DFT results

Task: estimate the HISS result for interstitial H near the interface of SiO2 on Si(110) (0.0 Å into the Si from interface 2, bonded to 1 O at charge +1, bonded to 1 Si at charge -1) (remark: one site in one model; a metastable level in HSE06; the same calculation in HSE06 missed its lab check).
Answer: (0/-1) charge transition level above the Si VBM 0.83 eV

Q: What does HISS give for a Si dangling bond (two Si and one O back bonds) near the interface of Al-doped HfO2/SiO2/Si(001) (distance from interface 4 0.5 Å, within Si, underside (001) face adjoining SiO2) (remark: one site in one model; one charge is only metastable; the same calculation in HSE06 failed its lab check)?
A: The (0/-1) charge transition level above the Si VBM is 1.49 eV.

Q: What does TASK give for interstitial hydrogen near the interface between Si4O5N2 and Si(001) (d = 0.5 Å into Si from interface 2, N-bonded (1) for q = +1, Si-bonded (1) for q = -1) (remark: one site in one model; a metastable level in HSE06; the same calculation in HSE06 missed its lab check)?
A: The (0/-1) charge transition level above the Si VBM is 0.60 eV.

Task: estimate the DFT (r2SCAN) result for a Si dangling bond (backed by two Si and one O) with P in place of the Si near the interface of HfO2 on Si(001) (top interface HfO2/Si(001), no. 1, 0.5 Å on the Si side) (remark: one site in one model; the same calculation in HSE06 missed its lab check).
Answer: (0/-2) charge transition level above the Si VBM 0.68 eV

Task: estimate the HISS result for an N dangling bond (backed by two Si) near the interface of Si3N4 on Si(001) (3.1 Å into the amorphous Si3N4 from interface 1) (remark: one site in one model; the glass itself may hold the carrier; the same calculation in HSE06 missed its lab check).
Answer: (0/-1) charge transition level above the Si VBM 0.13 eV